| Compound | Space group | Case | Functional | Result | measured |
|---|---|---|---|---|---|
| BeZn$_{2}$S$_{3}$ | P3m1, No. 156 | - | r2SCAN | cell parameter a 3.691 angstrom; lattice parameter c 9.077 angstrom; D$_{calc}$ 3.659 g/cm^3; nearest-neighbor distance averaged over all atoms 2.216 angstrom; smallest interatomic separation 2.090 angstrom | - |
| antifluorite K$_{2}$O(1 1 0) surface | - | 9.0 Å thick film | HSE06 | E$_{vac}$ − E$_{VBM}$ 3.18 eV | - |
| B33 NiTi | Cmcm, No. 63 | - | MACE-MPA-0 (machine-learned potential) | heat of formation -0.39 eV/atom | NiTi (phase not stated): formation enthalpy = -67 kJ/mol (298 K) |
| AlSb | R$\bar{3}$m, No. 166 | - | rev-vdW-DF2 | density of electronic states g(E) within roughly 0.2 eV on either side of the Fermi level 0.456 states/eV per atom; average v$_{F}$ 10.55 10⁵ m/s | - |
| InGa$_{2}$AsSb$_{2}$(11$\bar{2}$0) surface | P3m1, No. 156 | 8.6 Å thick film | PBE+D4 | EA 3.80 eV | - |
| FePdNi$_{2}$ | P4/mmm, No. 123 | neutral nickel antisite on the palladium site, vs. pure elements, 32 atoms/cell | PBEsol | E$_{f}$ 0.02 eV | - |
| ZnSnAs2 | P3m1 | - | PET-MAD-S 1.6 (machine-learned potential) | bulk elastic modulus 55 GPa | - |
| stishovite (SiO$_{2}$) | P4$_{2}$/mnm, No. 136 | (1 0 0) slab, 4.2 Å thick film | PBEsol+D3(BJ) | E$_{vac}$ − E$_{VBM}$ 8.90 eV | SiO2 (amorphous): ionisation energy = 9.4 eV |
| δ-GaSe | P6$_{3}$mc, No. 186 | - | PBEsol+D3(BJ) | effective mass of electrons 0.11 m_0 | GaSe (phase not stated): electron mass = 0.5 m_e (in the basal plane, indirect-gap conduction band minimum) |
| RuCoAl$_{4}$ | R$\bar{3}$m, No. 166 | neutral cobalt antisite on the aluminum site (10-fold site), 24-atom host supercell | PBE | density of electronic states g(E) within roughly 0.4 eV on either side of the Fermi level 0.576 states/eV per atom; electron spin polarization in an energy window around E$_{F}$ -16.25 %; total spin moment per cell 1.746 μB; largest single-site spin moment (m$_{max}$) 1.288 μB | - |
| Al$_{2}$AsBi | R3m, No. 160 | - | LDA | heat of formation -0.13 eV/atom | - |
| GeSi$_{3}$O$_{8}$ | Immm, No. 71 | neutral germanium antisite on the silicon site (site 2 of 2), 36-atom host supercell | HSE06@PBE | calculated largest E$_{g}$ near the Fermi energy 5.418 eV; calculated HOMO-LUMO energy gap ΔE$_{HL}$ 5.418 eV | - |